## hexagonal GaHf2N (P63/mmc, hexagonal), ε = +1.5% along [1-100], all other strain components zero
LDA results
calculated E_gap: 0.0 eV

## GaAlB2N4 (Pm), +3% biaxial strain in the (010) plane
PBEsol results
calculated E_gap: 3.3 eV

## rhombohedral Bi4Ga4CdTe (R3m, rhombohedral), +1.5% biaxial strain parallel to (11-20)
r2SCAN results
calculated E_gap: 0.0 eV

## monoclinic CuAuK2Te2 (C2/m, monoclinic)
DSH results
calculated E_gap: 2.8 eV